DFT results

At the LDA level, monoclinic HfO2 (P2_1/c) shows an energy relative to the fluorite phase of -56.35 meV atom⁻¹.
According to LDA, orthorhombic ZrO2 (Pca2_1) (remark: doubtful: it includes the strain energy of another functional's geometry) has an energy relative to the fluorite phase of -17.22 meV atom⁻¹.